formula & symmetry & method & remark & energy of mixing from Rb2Pd3Te4 and K2Pd3Te4 in the Fddd structure [meV/atom] \\
\hline
Pd$_{3}$RbKTe$_{4}$ & Fdd2 & WC & doubtful: it includes the strain energy of another functional's geometry & 1.360 \\